Simulation summary

Within vdW-DF, In3Ga2Al3PN7 (Cm) is found to have an atomic volume of 14.5 Å³/atom.
Within r2SCAN, N replacing C in LiC6 (Cmmm) (site fraction 1/24) is found to have a density of electronic states g(E) within roughly 0.4 eV on either side of the Fermi level of 0.149 states/eV per atom.
Within PBE, MoSiC2 (11-20) (R3m) (film thickness 4.7 Å) is found to have a density of electronic states g(E) within roughly 0.2 eV on either side of the Fermi level of 0.476 states/eV per atom.
Within PBE, Sn replacing Bi in Li2NbBiO6 (R-3) (site fraction 1/4) is found to have a substitutional energy of -0.77 eV.